DFT results

Crystal	Space group	Case	Method	Result
Bi₃SbSe₂Te₄	R3m	-1.5% axial strain in the [11̄00] direction	r2SCAN+D3(BJ)	energy relative to the unstrained cell 1.280 meV/atom; uniaxial stress, positive in tension -0.840 GPa
ordered AlAs₀.₂₅Sb₀.₇₅	P4̄m2	uniaxially strained by +2% along [100], zero transverse strain	TPSS	energy relative to the unstrained cell 3.453 meV/atom; uniaxial stress, positive in tension 1.976 GPa
MgCdZn₂S₄	P4̄2m	ε_biax = -1% in the (001) plane	DFT-LDA	energy relative to the unstrained cell 0.935 meV/atom; mean in-plane stress, positive in tension -0.728 GPa
Sc₂AlN₃	Immm	uniaxially strained by -1.5% along [001], zero transverse strain	PET-MAD-S 1.6+D3(BJ) (machine-learned potential)	energy relative to the unstrained cell 3.600 meV/atom; uniaxial stress, positive in tension -7.712 GPa
Se4O9	R-3	-1% biaxial strain in the (0001) plane	r2SCAN+D3(BJ)-ATM	energy relative to the unstrained cell 0.766 meV/atom; mean in-plane stress, positive in tension -0.964 GPa
Li2GeSe2Te	Imm2	+3% biaxial strain in the (001) plane	AM05	energy relative to the unstrained cell 5.245 meV/atom; mean in-plane stress, positive in tension 1.099 GPa
galena (PbS)	Fm3̄m	-1.5% axial strain in the [110] direction	DFT-LDA	energy relative to the unstrained cell 1.209 meV/atom; uniaxial stress, positive in tension -0.997 GPa
B₃PAsSb	P3m1	ε_biax = -1.5% in the (0001) plane	GGA-PBEsol	energy relative to the unstrained cell 7.116 meV/atom; mean in-plane stress, positive in tension -5.416 GPa
CdHg₂ZnTe₄	P4̄m2	ε_biax = -1% in the (110) plane	r²SCAN	energy relative to the unstrained cell 0.959 meV/atom; mean in-plane stress, positive in tension -0.462 GPa
CsBrF2	R-3m	+0.75% biaxial strain in the (0001) plane	vdW-DF-C09	energy relative to the unstrained cell 0.282 meV/atom; mean in-plane stress, positive in tension 0.264 GPa
MgCd₇SSe₇	P3m1	ε_biax = -1.5% in the (0001) plane	DFT-LDA	energy relative to the unstrained cell 3.714 meV/atom; mean in-plane stress, positive in tension -1.382 GPa
L12 MnNi3	Pm-3m	+2% uniaxial strain along [110], other dimensions held	MEAM (force field)	energy relative to the unstrained cell 3.748 meV/atom; uniaxial stress, positive in tension 5.151 GPa